{"compound": "the gas-phase reaction MoF4(OH) → MoF3(OH) + F", "method": "PBE0-D3(BJ)", "Mo-F distance to the leaving ligand in the reactant [Å]": 1.883, "total Wiberg-Mayer bond order to the leaving ligand": 0.69, "relaxed force constant of the bond that breaks [N/m]": 387, "Bader charge on the leaving ligand in the reactant [e]": -0.65, "electronic dissociation energy to unrelaxed fragments [kJ/mol]": 471}
{"compound": "gas-phase reaction MoOF3 → MoOF2 + F", "method": "PBE0-D3(BJ)", "Mo-F distance to the leaving ligand in the reactant [Å]": 1.852, "total Wiberg-Mayer bond order to the leaving ligand": 0.78, "relaxed force constant of the bond that breaks [N/m]": 387, "Bader charge on the leaving ligand in the reactant [e]": -0.61, "electronic dissociation energy to unrelaxed fragments [kJ/mol]": 485}